DFT results

Compound, Symmetry, Case, Theory, Remark, Result, lab value
LuSc3AlN5, R3m, -, DFT (PBE), doubtful: the gap is so narrow that the bands may be inverted, direction-averaged hole mass m_h (harmonic mean) 0.390 m₀, -
orthorhombic V₂PBr, "Amm2, no. 38", -, DFT (PBE), -, volume per atom 18 Å3/atom, -
hexagonal TiC, "P6₃/mmc, no. 194", -, DFT (PBEsol), -, density ρ 4.201 g/cm³; average nearest-neighbor distance 2.069 Å; unit-cell edge length a 3.583 Å; c lattice constant 4.257 Å; ⟨d⟩ from the Ti site to its 4 NNs 2.084 Å, "a = 3.06 Å (hexagonal martensite, deformation-induced martensite); TiC (fcc, Fm-3m): density = 4.94 g/cm³"
face-centered cubic Co, -, -, r²SCAN+rVV10, -, compression modulus 223 GPa, bulk modulus = 187 GPa (fcc)
trigonal Cu₂InScO₄, "P3̄m1, no. 164", -, DFT (PBEsol), -, density ρ 5.597 g/cm³; average nearest-neighbor distance 1.897 Å; unit-cell edge length a 3.244 Å; c lattice constant 11.42 Å; ⟨d⟩ from the Sc site to its 6 NNs 2.119 Å, -
VNiSi, F-43m, -, rSCAN, -, electronic density of states near the Fermi level (within about 0.2 eV) 1.140 states/eV per atom; ⟨v_F⟩ 1.467 10⁵ m/s; spin polarisation of the electronic states near the Fermi level 94.80 %; maximum site-projected spin moment 0.907 μ_B, -
tetragonal NiCu₈Pt₃, "I4̄m2, no. 119", -, DFT (r2SCAN), doubtful: it includes the strain energy of another functional's geometry, ΔH_f -0.1 eV/atom, -
MoSSe, -, "sheet, +0.5% uniaxial strain in its plane, at right angles to a shortest lattice vector", GFN1-xTB (tight binding), -, E_strained − E_unstrained 0.189 meV/atom; uniaxial stress (tension positive) 0.373 N/m, -